With r2SCAN, we obtain for La₂GaAl₂Si₃ (lanthanum gallium aluminum silicide) in Pm (remark: doubtful) a mixing energy relative to La₂GaAl₅ and La₂GaSi₅ in the Amm2 structure of -22.73 meV atom⁻¹.